First-principles data

According to r2SCAN, ScAlCr2S6 in R3 has a bulk modulus B_0 of 98 GPa.
At the r²SCAN+rVV10 level, the rubidium gold iodide Rb2AuI6 in P-1 shows a shortest Au–I distance of 2.65 Å, an I–I nearest-neighbor distance of 3.03 Å and a shortest Rb–I distance of 3.63 Å.
Experiment gives Zn2(PO4)(OH) (tarbuttite, P-1) a density of 4.14 g/cm³. At the r2SCAN level, zinc hydroxide phosphate in Pnnm shows a hull distance of 7 meV per atom, an atomization energy per atom of 4.46 eV atom⁻¹ and a ρ_calc of 4.04 g cm⁻³.
At the r2SCAN level, the barium lanthanum zirconium oxide Ba2LaZrO6 in C2/m shows a magnetic moment of 0.10 μB/atom.
At the r2SCAN level, the magnesium copper aluminum silicide Mg9Cu2Al3Si7 in P-6 shows a n(Cu 3d) per atom summed over filled states of 9.8, an occupied Cu 3d band centre relative to E_F of -4.05 eV, a n(Al 3p) per atom summed over filled states of 2.4, an occupied Al 3p band centre relative to E_F of -4.66 eV, a n(Si 3p) per atom summed over filled states of 3.9 and an occupied Si 3p band centre relative to E_F of -2.93 eV.
At the r²SCAN+rVV10 level, Sb1 Sn3 Te2 in Immm shows a ħω_p of 5.08 eV, a √⟨v_F²⟩ of 8.87 ×10⁵ m/s, a ρ_0 × λ of 18.6 ×10⁻¹⁶ Ω m², a minimum plasma frequency of 4.44 eV, a largest intraband plasma frequency of 6.13 eV and a resistivity × MFP along the best axis of 14.1 ×10⁻¹⁶ Ω m².
According to HSE06, C2 La1 Na1 O6 in Pmc21 has a theoretical band gap of 6.63 eV.
At the HSE06 level, the francium cobalt vanadium fluoride FrCoVF6 in C2/m shows a maximum magnitude of the atomic-sphere moment μ(Co) of 2.64 Bohr magnetons and a maximum magnitude of the atomic-sphere moment μ(V) of 1.53 Bohr magnetons.
At the r2SCAN level, intermetallic EuZnSn in Pnma shows a density of states at the Fermi energy of 0.30 per eV per atom.
At the r2SCAN level, dysprosium orthoaluminate perovskite shows an E(VB) − E(VB−1) of 0.00 eV.
According to HSE06, Lu3SCl7 in P3m1 has a theoretical E_g^dir of 4.95 eV and a theoretical band-gap energy (incl. SOC) of 4.92 eV.
At the r2SCAN level, Na2Ba3Pd in Cmmm shows a n(Ba 5p) per atom summed over filled states of 6.0, an occupied Ba 5p band centre relative to E_F of -14.50 eV, a n(Pd 4d) per atom summed over filled states of 9.7 and an occupied Pd 4d band centre relative to E_F of -2.96 eV.
At the r2SCAN level, B1 K1 S4 U1 in P21/m shows a volume per atom of 22.5 A^3/atom.
According to r²SCAN+rVV10 shifted to the HSE06 gap, the silver beryllium chloride AgBeCl3 in P21/c has an E_onset (direct absorption, α = 1/μm) of 5.32 eV, a theoretical absorption threshold measured from the band-gap energy of 0.60 eV, an E_onset (direct absorption, α = 10/μm) of 6.09 eV, a coefficient of direct absorption for 589 nm light of 0.00 per μm and an ideal solar cell efficiency η (thickness L = 0.5 μm, direct absorption) of 0.0 %.
According to r2SCAN, Ta6CoAl2 in P-62m has a theoretical band-gap energy (incl. SOC) of 0.00 eV.
At the r2SCAN level, the yttrium indium gallium sulfide YInGa2S6 in C2/c shows an average Bader volume of Y of 14.5 Å3, an average Bader volume of In of 15.6 Å3, an average Bader volume of Ga of 12.7 Å3 and an average Bader volume of S of 28.8 Å3.
According to HSE06, Cr1 Cs1 O8 S2 in P-3 has a theoretical band gap of 4.97 eV.
According to r2SCAN, intermetallic PdAg in C2/m has a main component V_zz of the EFG tensor at Pd of 0.69 ×10²¹ V/m², an asymmetry parameter η of the Pd EFG tensor of 0.75, an absolute value of the nuclear quadrupole coupling constant of palladium of 11.0 MHz, a highest-frequency Pd NQR line of 3.04 MHz, a main component V_zz of the EFG tensor at Ag of -1.66 ×10²¹ V/m² and an asymmetry parameter η of the Ag EFG tensor of 0.01.
At the r²SCAN+rVV10 level, La4 N2 S2 Se1 in C2/m shows an E(VB) − E(VB−1) of 0.40 eV.
At the r2SCAN level, Ti2Si2AsSe in P4mm shows an occupied As 4p band centre relative to E_F of -2.93 eV, a n(Se 4p) per atom summed over filled states of 4.4 and an occupied Se 4p band centre relative to E_F of -4.11 eV.
At the r²SCAN+rVV10 level, K4Sr2TiP4 in Cc shows a shortest Ti–P distance of 2.38 Å, a shortest Sr–P distance of 3.06 Å and a shortest K–P distance of 3.15 Å.
According to r²SCAN + spin-orbit coupling, intermetallic Hf3VRu2 in P4/mmm has an orbital moment of V for c-axis magnetisation of -0.093 Bohr magnetons, an orbital moment of Ru for c-axis magnetisation of -0.002 Bohr magnetons, an orbital contribution to the V magnetic moment with spins oriented along the a axis of -0.099 Bohr magnetons and an orbital contribution to the Ru magnetic moment with spins oriented along the a axis of -0.001 Bohr magnetons.
At the r2SCAN level, the rubidium lithium copper chloride RbLi4Cu3Cl12 in Im-3 shows a saturation magnetic polarisation J_s of 0.057 T and a spin polarization at the Fermi level of 100 %.
At the r2SCAN level, P1 S2 Sn1 Y4 in P2/m shows a DOS at the Fermi level (SOC included) of 0.29 per eV per atom.